[rev-vdW-DF2] hexagonal NaZnP in #194: density = 3.30 g/cm³, energy above competing phases = -93 meV/atom
[DFT (r2SCAN)] trigonal ThCu2Bi2 in #164: volume = 25.3 Å³/atom
[DFT (r2SCAN)] hexagonal Tc2OsC in #194: volume = 11.9 Å³/atom
[DFT (r2SCAN)] trigonal KSnGeH in #156: volume = 25.2 Å³/atom
[the Bethe-Salpeter equation (on r2SCAN's bands)] monoclinic SbO2F in #9: binding energy of the lowest singlet exciton by the Bethe-Salpeter equation = 0.476 eV, height of the first bright exciton above the lowest singlet = 143 meV, total oscillator strength of the first bright exciton = 0.41 per nm³, height of the lowest singlet exciton above the lowest triplet = 145.5 meV
[hybrid DFT (HSE06)] trigonal Li3TlF6 in #165: calculated band gap = 5.56 eV
[DFT (r2SCAN)] monoclinic Pb2Al2O5 in #15: net moment = 0.00 μB/atom
[DFT (r2SCAN)] monoclinic rhodium tribromide in #12: electronic permittivity by r2SCAN = 6.18
[DFT (r2SCAN)] tetragonal YHf2H6 in #139: volume = 9.5 Å³/atom
[DFT (r2SCAN)] cubic Ti4N3 in #221: energy of formation = -1.66 eV/atom
[hybrid DFT (HSE06)] monoclinic BiGaO3 in #8: calculated band gap = 3.34 eV
[hybrid DFT (HSE06)] cubic hafnium oxysulfide in #198: calculated least direct gap = 4.77 eV
[DFT (r2SCAN)] tetragonal LiZr3Fe8 in #115: volume = 14.4 Å³/atom
[r2SCAN+rVV10] Na2ZnGeSe4 in I-4: density = 4.04 g/cm³, energy above competing phases = 20 meV/atom, cohesive energy = 3.21 eV/atom
[DFT (r2SCAN)] Rh2Sb in Pnma: net moment = 0.00 μB/atom
[DFT (r2SCAN)] Zn4Sb2O9 in P-3c1: mean electron mass = 0.25 m_e
[DFT (r2SCAN)] tetragonal TlAg2S2 in #139: calculated band gap = 0.00 eV
[DD-r2SCANH with spin-orbit coupling] Bi4Re2O13 in Pc: excess of the least direct gap over the band gap by DD-r2SCANH = 0.03 eV
[r2SCAN+rVV10] tetragonal Pa2Sb3Te in #99: energy of formation = -0.75 eV/atom
[hybrid DFT (HSE06)] monoclinic ThPN in #11: density = 7.68 g/cm³
[DFT-PBEsol] tetragonal Li2Cd2Sn in #127: density = 6.03 g/cm³, states at Fermi level = 0.29 per eV per atom
[DFT (r2SCAN)] tetragonal Li2MgH4 in #91: density = 1.02 g/cm³, energy above competing phases = 10 meV/atom
[hybrid DFT (HSE06)] CsFeI4 in I-4: calculated band gap = 2.50 eV
[hybrid DFT (HSE06)] orthorhombic Cd3I5Br in #59: calculated least direct gap = 1.85 eV
[DFT (r2SCAN)] SrPtCd2 in Cmcm: share of sunlight that a flat surface absorbs = 38 %, plasmonic quality −ε1/ε2 at 633 nm = 0.47, reflectance at 633 nm = 64 %, transmittance of daylight through a film 10 nm thick = 33 %, contrast of the reflectance between polarisations at 633 nm = 17 points, mean ε2 of the transitions between bands from 800 to 2500 nm = 32.7
[DFT (r2SCAN)] hexagonal ThP3 in #194: energy of formation = -0.74 eV/atom
[hybrid DFT (HSE06)] HgSeO2F in P21/c: calculated least direct gap = 4.18 eV
[PBEsol, from the optical spectrum] hexagonal ReSn2P2 in #187, wavelength: 633, thickness: 10: plasma energy of the free electrons = 5.59 eV
[r2SCAN+rVV10] hexagonal W3Se2S4 in #189: calculated band gap = 1.38 eV
[hybrid DFT (HSE06)] orthorhombic Li2TiTeO6 in #34: static permittivity = 22.2
[r2SCAN+rVV10 with independent particles and HSE06's gap, at long wavelengths] orthorhombic CsPdTlAs2 in #63, gap: HSE06, wavelength: 589, thickness: 500: long-wave refractive index by independent particles = 3.97, long-wave birefringence by independent particles = 0.938
[r2SCAN+rVV10, for the best-conducting or the mean polarisation] monoclinic La4GeBr5 in #12, wavelength: 633, thickness: 10: energy of the lowest plasmon for the best-conducting or the mean polarisation = 9.90 eV